DFT results

Q: What does LAK give for TiAs (space group P63/mmc) (at 5 GPa)?
A: The electronic density of states near the Fermi level (within about 0.2 eV) is 0.427 states/eV per atom.

Task: estimate the WC result for SnSi7 (space group P3m1) (-0.8% uniaxial strain along [1-100]).
Answer: electronic density of states near the Fermi level (within about 0.2 eV) 0.102 states/eV per atom